Q: What does HSE give for the Ni-Pb compound NiPb4 (space group P3121)?
A: The electronic density of states near the Fermi level (within about 0.4 eV) is 0.431 states/eV per atom.

Task: estimate the MVS result for Ta7Co6 μ phase (+1% (0001) biaxial strain).
Answer: electronic density of states near the Fermi level (within about 0.4 eV) 1.027 states/eV per atom

Task: estimate the vdW-DF-cx result for Ca3Ta2O3Se4 (space group P63) (remark: doubtful: the average over energy may be far from the value at the Fermi level itself, and can even change the other way).
Answer: electronic density of states near the Fermi level (within about 0.4 eV) 0.280 states/eV per atom

Task: estimate the r²SCAN result for VO2 (vanadium dioxide) (space group Pa-3).
Answer: electronic density of states near the Fermi level (within about 0.4 eV) 0.477 states/eV per atom, spin polarization near EF 99.97 % and max. atomic spin moment ms 1.135 Bohr magnetons

Q: What does N12 give for InCuO (space group R-3m) (remark: doubtful: the average over energy may be far from the value at the Fermi level itself, and can even change the other way)?
A: The electronic density of states near the Fermi level (within about 0.4 eV) is 0.208 states/eV per atom.

Task: estimate the r²SCAN result for the Sc-Au-Al compound ScAuAl (space group P-62c) (ε_biax = +1.6% in the (10-10) plane, all other strains zero).
Answer: electronic density of states near the Fermi level (within about 0.4 eV) 0.451 states/eV per atom and average in-plane stress (σxx + σyy)/2 (tensile > 0) 3.863 GPa

Task: estimate the r²SCAN result for molybdenum germanide (Mo5Ge3) (space group I4/mcm) (applied [100]–[001] shear of +2.25%).
Answer: electronic density of states near the Fermi level (within about 0.4 eV) 0.633 states/eV per atom, energy difference ΔE with respect to the unstrained lattice 2.189 meV/atom and shear stress τ 2.092 GPa

Q: What does GGA-PBEsol give for gold silver indium antimonide (Au3AgIn3Sb2) (space group F222)?
A: The electronic density of states near the Fermi level (within about 0.4 eV) is 0.332 states/eV per atom.

Task: estimate the LAK result for Ru3Pd3Al5In (space group Cmm2).
Answer: electronic density of states near the Fermi level (within about 0.4 eV) 0.216 states/eV per atom

Q: What does rSCAN give for hafnium tantalum molybdenum sulfide (Hf2TaMoS8) (space group P3m1)?
A: The electronic density of states near the Fermi level (within about 0.4 eV) is 0.332 states/eV per atom.

Task: estimate the r²SCAN+D3(BJ)-ATM result for the Hf-Ti-Ga-Al compound HfTiGa4Al6 (space group I-42m).
Answer: electronic density of states near the Fermi level (within about 0.4 eV) 0.382 states/eV per atom

Task: estimate the r²SCAN+rVV10+SOC result for hafnium tantalum selenide (HfTaSe4) (space group P-3m1).
Answer: electronic density of states near the Fermi level (within about 0.4 eV) 0.339 states/eV per atom

Task: estimate the GGA-PBEsol result for barium gallium silicide (Ba5Ga5Si) (space group P-6m2).
Answer: electronic density of states near the Fermi level (within about 0.4 eV) 0.462 states/eV per atom

Q: What does rev-vdW-DF2 give for AgTe2O5 (space group C2/c) (-0.8% biaxial strain in the (001) plane)?
A: The electronic density of states near the Fermi level (within about 0.4 eV) is 0.247 states/eV per atom, the energy difference ΔE with respect to the unstrained lattice is 0.776 meV/atom and the average in-plane stress (σxx + σyy)/2 (tensile > 0) is -0.917 GPa.

Q: What does LDA give for the Ni-Pd-Cu-Al compound Ni2Pd4Cu3Al3 (space group P3m1) (in the Ni2Pd4Cu3Sn3 lattice)?
A: The electronic density of states near the Fermi level (within about 0.4 eV) is 0.616 states/eV per atom.

Q: What does HSE give for α-Ti3C2Si (ε_biax = +3% in the (10-10) plane, all other strains zero)?
A: The electronic density of states near the Fermi level (within about 0.4 eV) is 0.263 states/eV per atom, the energy difference ΔE with respect to the unstrained lattice is 31.19 meV/atom and the average in-plane stress (σxx + σyy)/2 (tensile > 0) is 13.15 GPa.

Task: estimate the r²SCAN result for the Nb-W-Al compound NbW2Al (space group I41/amd).
Answer: electronic density of states near the Fermi level (within about 0.4 eV) 0.775 states/eV per atom and ΔE vs. I4/mmm order -9.409 meV/atom

Task: estimate the BEEF-vdW result for S3 Se5 Ti3 V1 (space group P3m1) (uniaxial [1-100] strain of +1.5%).
Answer: electronic density of states near the Fermi level (within about 0.4 eV) 0.492 states/eV per atom, spin polarization near EF -3.14 % and max. atomic spin moment ms 1.077 Bohr magnetons

Task: estimate the r²SCAN result for barium bismuth selenide (Ba3Bi2Se7) (space group I4/mmm).
Answer: electronic density of states near the Fermi level (within about 0.4 eV) 0.526 states/eV per atom

Q: What does HSE give for Ta3WTi2C6 (space group P-3m1) (+1% uniaxial strain along [11-20], other dimensions held)?
A: The electronic density of states near the Fermi level (within about 0.4 eV) is 0.262 states/eV per atom, the energy difference ΔE with respect to the unstrained lattice is 2.054 meV/atom and the uniaxial stress σ (positive in tension) is 6.138 GPa.

Q: What does r²SCAN give for the Pd-Ag-Cu-Sn compound Pd5Ag2Cu2Sn3 (space group Imm2) (uniaxial [001] strain of +1.2%)?
A: The electronic density of states near the Fermi level (within about 0.4 eV) is 0.358 states/eV per atom, the energy difference ΔE with respect to the unstrained lattice is 0.294 meV/atom and the uniaxial stress σ (positive in tension) is 0.460 GPa.

Task: estimate the OFR2 result for zirconium aluminum gallium oxide (Zr12AlGaO2) (space group R-3) (+1.5% (0001) biaxial strain).
Answer: electronic density of states near the Fermi level (within about 0.4 eV) 0.878 states/eV per atom

Q: What does TPSS give for sodium ruthenium oxide (NaRuO3) (space group R-3c) (remark: not the ground state)?
A: The electronic density of states near the Fermi level (within about 0.4 eV) is 0.579 states/eV per atom, the spin polarization near EF is 22.16 % and the max. atomic spin moment ms is 0.969 Bohr magnetons.

Q: What does r²SCAN give for Y2V2O7 (space group Fd-3m) (at 3 GPa) (remark: doubtful)?
A: The electronic density of states near the Fermi level (within about 0.4 eV) is 0.235 states/eV per atom.